strontium lanthanum copper arsenide SrLaCu2As2 (space group P-3m1), scandium substituting for strontium, 1 in 4; DFT-r2SCAN; N(E) within ~0.4 eV of E_F: 0.424 states/eV per atom